We ran MS-B86bl on tetragonal Sr2Pd4As3Pb (P-4m2) (-0.75% biaxial strain in the (110) plane) and found that its volume is 21 Å³ per atom.
When AuAg4CuSn4 (Pm) (at 4 GPa) is calculated with GGA-PBEsol, the volume is 20 Å³ per atom.
When YPt2Sn (P63/mmc) (+3% uniaxial strain along [1-100]) is calculated with r²SCAN, the volume is 20 Å³ per atom.
We ran r2SCANh on triclinic C10H6N2O2 (P-1) and found that its calculated smallest direct gap is 2.648 eV.
When hexagonal CoCN2 (P6_3/mmc) is calculated with r²SCAN, the bulk modulus is 177 GPa.
We ran GGA-PBEsol on triclinic Cs2AlGaC4O12 (P-1) (+1% uniaxial strain along [100]) and found that its onset of strong absorption (10 per μm) is 5.181 eV, its reflectance at 589 nm is 7.646 %, its refractive index at 589 nm is 1.764, its extinction coefficient at 589 nm is 0.000, its refractive index at 193 nm is 2.133 and its extinction coefficient at 193 nm is 0.547.
When orthorhombic ScNi2Ga (Cmcm) is calculated with MACE-MPA-0 (machine-learned potential), the shear modulus (Hill average) is 43.26 GPa, the Young's modulus (Hill average) is 115.3 GPa, the Poisson's ratio (Hill average) is 0.333, the longitudinal speed of sound in a polycrystal is 5.120 km/s, the transverse speed of sound in a polycrystal is 2.564 km/s and the elastic Debye temperature is 350.0 K.
When monoclinic TaMo3S4Te4 (Pm) is calculated with r2SCAN+D3(BJ), the density of states within about 0.4 eV of the Fermi level is 0.286 states/eV per atom.